Calculated properties

LDA gives Al3 O7 Sb1 (R3m) a mean electron mass of 0.47 electron masses.

HSE06 predicts that niobium diphosphide (C2/m) (+3% (001) biaxial strain, out-of-plane dimension fixed) has an energy relative to the unstrained cell of 33.75 meV/atom and a mean in-plane stress, positive in tension of 11.13 GPa.